DFT results

* Chevrel-phase NpMo₆Se₈ (R3̄, rhombohedral): DFT-HSE06 (remark: doubtful) calculated band gap 0.2 eV
* SnGaSiN₃ (Cc, monoclinic): MACE-MPA-0 (machine-learned potential) shear modulus (Hill average) 63.24 GPa, Young's modulus (Hill average) 159.1 GPa, Poisson's ratio (Hill average) 0.258, longitudinal speed of sound in a polycrystal 5.974 km/s, transverse speed of sound in a polycrystal 3.410 km/s, elastic Debye temperature 477.9 K
* Bi₃SbTe₃ (P2₁/m, monoclinic): PET-OMAD-S (machine-learned potential) lowest optical phonon at the zone centre (negative if imaginary) -37.83 cm⁻¹
* YMnFeGe₂ (I4̄m2, tetragonal), +1.5% biaxial strain in the (001) plane: SevenNet-l3i5 (machine-learned potential) volume 17 Å³/atom
* UGa (Cmmm), started as Cmcm: DFT-r2SCAN (remark: doubtful) formation energy 0.0 eV/atom
* LaPdGa₂Si (I4mm, tetragonal): PET-OMat-S (machine-learned potential) bulk modulus 85 GPa
* La₂Rh₄FeSb₃ (P4̄m2, tetragonal), on the lattice of La2Rh4FeAs3: rMGGAC density of states within about 0.2 eV of the Fermi level 0.528 states/eV per atom, spin polarisation near the Fermi level -26.27 %, largest spin moment on one atom 3.092 μB
* SnHg2Zn2Se5 (R3m): PET-OMat-S (machine-learned potential) formation energy -0.4 eV/atom
* Ba₄CuAuSb₂ (P4/mmm, tetragonal): PET-OMat-S (machine-learned potential) shear modulus (Hill average) 14.49 GPa, Young's modulus (Hill average) 37.27 GPa, elastic constant C11 47.41 GPa, elastic constant C12 24.20 GPa, elastic constant C13 15.57 GPa, elastic constant C33 55.79 GPa
* thortveitite-type Zn₂V₂O₇, -4.5% biaxial strain in the (001) plane: DFT-HSE06 electron effective mass 1.24 m_e
* Pd₄AuCuSn₂ (Pmmm, orthorhombic), -4.5% biaxial strain in the (001) plane: DFT-HSE06 calculated band gap 0.0 eV
* ScAgO2 (P63/mmc): PET-MAD-S 1.6 (machine-learned potential) volume 14 Å³/atom
* Ni₆SiSb (P4/mmm, tetragonal): DFT-HSE06 (remark: doubtful: it includes the strain energy of another functional's geometry) formation energy -0.3 eV/atom
* Mg₂LaSbO₆ (R3, rhombohedral): DD-PBE0 calculated band gap 5.5 eV
* Cs₂KVBr₆ (Fm3̄m, cubic), on the lattice of Cs2KVCl6: MS2 calculated band gap 0.0 eV
* Ba₂ZrGeO₆ (P4/mmm, tetragonal), P4/mmm order with 33% unlike pairs: HSE06+BSE refractive index at 589 nm with excitons 2.186
* Sc₂Ni₂Zn (Immm, orthorhombic): DFT-r2SCAN formation energy -0.5 eV/atom
* CdZn4S2Se3 (Imm2): PET-OMat-S (machine-learned potential) (remark: without LO-TO splitting) highest zone-center phonon 297 cm-1
* IrCo5 (P-62m): MACE-MPA-0 (machine-learned potential) volume 12 Å³/atom
* Lu₂Co₃NiSi₄ (Ibam, orthorhombic), Ibam order with 25% unlike pairs: DFT-r2SCAN volume 14 Å³/atom
* LaRu₂GeSi (I4mm, tetragonal): DFT-PBEsol volume 18 Å³/atom
* CoPtNi₂Si₄ (Pm, monoclinic), +2% uniaxial strain along [100]: DFT-r2SCAN (remark: doubtful) energy relative to the unstrained cell 2.867 meV/atom
* 4Hb-TaSe₂, +2.4% biaxial strain in the (10-10) plane, other dimensions held: r²SCAN+D3(BJ) mean distance to the nearest neighbour 2.594 Å, shortest distance from Se to its first shell of neighbours 2.591 Å, longest distance from Se to its first shell of neighbours 2.615 Å
* Ir₃RuO₈ (Immm, orthorhombic): r²SCAN+rVV10 density of states within about 0.4 eV of the Fermi level 0.451 states/eV per atom